{"compound": "Mn segregated at the Σ7 (321)[-111] symmetric tilt grain boundary in fcc Cu", "system": "1 solute atom per 0.96 nm²", "method": "r²SCAN", "remark": "this method missed its lab check", "solute segregation energy to the lowest-energy site from a substitutional site in bulk Cu (negative if bound) [eV]": -0.36}